## tetragonal AsGe
WC results
D(E) averaged from about 0.4 eV below to about 0.4 eV above E$_F$: 0.274 states/eV per atom

## La$_2$N$_4$VW [#47], 3:3 superlattice
HSE06 results
D(E) averaged from about 0.4 eV below to about 0.4 eV above E$_F$: 0.274 states/eV per atom

## PdGa [Pm-3m]
TM results
D(E) averaged from about 0.4 eV below to about 0.4 eV above E$_F$: 0.363 states/eV per atom

## CaCoGeRuSi [#99], 2:2 superlattice
r2SCAN results
D(E) averaged from about 0.4 eV below to about 0.4 eV above E$_F$: 0.596 states/eV per atom

## FeMoV$_6$ [#200]
PBEsol results
D(E) averaged from about 0.4 eV below to about 0.4 eV above E$_F$: 1.090 states/eV per atom

## ordered SnMo$_{0.5}$W$_{0.5}$O$_4$ [#44], 1:1 superlattice
LDA results
D(E) averaged from about 0.4 eV below to about 0.4 eV above E$_F$: 0.388 states/eV per atom
spin polarisation of the electronic states near the Fermi level: 11.67 %
largest on-site spin moment: 1.856 μ_B

## B$_3$Mo$_2$ [#63]
PBEsol results
D(E) averaged from about 0.4 eV below to about 0.4 eV above E$_F$: 0.424 states/eV per atom

## AlGa$_2$Ir$_2$LaY [#8], 2:2 superlattice
PBEsol results
D(E) averaged from about 0.4 eV below to about 0.4 eV above E$_F$: 0.514 states/eV per atom

## ordered HfTe$_{0.5}$Se$_{0.5}$ [#26]
HSE06 results
D(E) averaged from about 0.4 eV below to about 0.4 eV above E$_F$: 0.243 states/eV per atom

## Cu3AsSe2S2 [P-42m], 2 + 2 superlattice
HSE06 results
D(E) averaged from about 0.4 eV below to about 0.4 eV above E$_F$: 0.189 states/eV per atom

## NiAs-type AlP [#194]
HSE06 results
D(E) averaged from about 0.4 eV below to about 0.4 eV above E$_F$: 0.124 states/eV per atom

## Bi$_2$Fe$_2$NSr$_2$ [#12]
LDA results
remark: not the ground state
D(E) averaged from about 0.4 eV below to about 0.4 eV above E$_F$: 0.697 states/eV per atom
largest on-site spin moment: 0.000 μ_B
spin polarisation of the electronic states near the Fermi level: -4.00 %

## NTi$_2$Zn [#63]
PBEsol results
D(E) averaged from about 0.4 eV below to about 0.4 eV above E$_F$: 0.546 states/eV per atom

## ordered ScIr$_2$Sn$_{0.5}$Ge$_{0.5}$ [#129], 2:2 superlattice
PBEsol results
remark: doubtful: the k-mesh, or the interpolation on it, may be too coarse
D(E) averaged from about 0.4 eV below to about 0.4 eV above E$_F$: 0.197 states/eV per atom

## AgMgSc$_2$ [#63]
r2SCAN results
D(E) averaged from about 0.4 eV below to about 0.4 eV above E$_F$: 0.834 states/eV per atom

## Ni$_6$SbSn [#166], 2:2 superlattice
PBEsol results
D(E) averaged from about 0.4 eV below to about 0.4 eV above E$_F$: 0.619 states/eV per atom

## VCr2 [Fd-3m]
r2SCAN results
D(E) averaged from about 0.4 eV below to about 0.4 eV above E$_F$: 1.154 states/eV per atom

## C$_4$Fe$_2$LaY [#1], 2:2 superlattice
r2SCAN results
D(E) averaged from about 0.4 eV below to about 0.4 eV above E$_F$: 0.400 states/eV per atom
spin polarisation of the electronic states near the Fermi level: -44.33 %
largest on-site spin moment: 1.684 μ_B

## GaIn$_3$PdPt [#28], 2:2 superlattice
r2SCAN results
remark: doubtful
D(E) averaged from about 0.4 eV below to about 0.4 eV above E$_F$: 0.359 states/eV per atom

## Ru$_2$VZn [#225]
AM05 results
D(E) averaged from about 0.4 eV below to about 0.4 eV above E$_F$: 0.828 states/eV per atom

## GeMoSiTaTi$_2$ [#6], 2:2 superlattice
r2SCAN results
D(E) averaged from about 0.4 eV below to about 0.4 eV above E$_F$: 0.658 states/eV per atom

## CPt$_3$Sr [#99]
PBEsol results
D(E) averaged from about 0.4 eV below to about 0.4 eV above E$_F$: 0.214 states/eV per atom
shear modulus (VRH average): 56.77 GPa
polycrystalline Young's modulus (Hill): 153.0 GPa
c$_{11}$: 219.1 GPa
c$_{12}$: 159.0 GPa
c$_{13}$: 125.5 GPa

## Cd$_2$IrSn$_2$ [#125], 2:2 superlattice
r2SCAN results
D(E) averaged from about 0.4 eV below to about 0.4 eV above E$_F$: 0.479 states/eV per atom

## CoIr$_4$NiSi$_4$ [#164], 2:2 superlattice
HSE06 results
D(E) averaged from about 0.4 eV below to about 0.4 eV above E$_F$: 0.249 states/eV per atom

## ordered Ba$_{0.5}$Sr$_{0.5}$Cu$_3$Si [#115], 1:1 superlattice
LDA results
D(E) averaged from about 0.4 eV below to about 0.4 eV above E$_F$: 0.415 states/eV per atom

## CoIrNiPtCu6 [P1], 2 + 2 superlattice
HSE06 results
D(E) averaged from about 0.4 eV below to about 0.4 eV above E$_F$: 0.259 states/eV per atom
spin polarisation of the electronic states near the Fermi level: -1.58 %
largest on-site spin moment: 2.299 μ_B

## BaGePdRuSi [#21], 1:1 superlattice
rMS-RPBEl results
D(E) averaged from about 0.4 eV below to about 0.4 eV above E$_F$: 0.347 states/eV per atom

## NTiW$_2$ [#129]
HSE06 results
remark: doubtful: the cell isn't fully relaxed
D(E) averaged from about 0.4 eV below to about 0.4 eV above E$_F$: 0.466 states/eV per atom

## Ta2SiGe3 [Amm2]
SCAN results
D(E) averaged from about 0.4 eV below to about 0.4 eV above E$_F$: 0.272 states/eV per atom

## CoCrCuIn [#129], 1:1 superlattice
r2SCAN results
remark: doubtful: it relaxed to a cell whose proportions differ from the given one's by over 8%
D(E) averaged from about 0.4 eV below to about 0.4 eV above E$_F$: 0.614 states/eV per atom
spin polarisation of the electronic states near the Fermi level: 38.07 %
largest on-site spin moment: 2.967 μ_B

## L12 Pd$_3$Ti
HSE06 results
D(E) averaged from about 0.4 eV below to about 0.4 eV above E$_F$: 0.547 states/eV per atom

## Au$_2$CuNi$_2$PdSn$_4$ [#156], 2:2 superlattice
r2SCAN results
D(E) averaged from about 0.4 eV below to about 0.4 eV above E$_F$: 0.339 states/eV per atom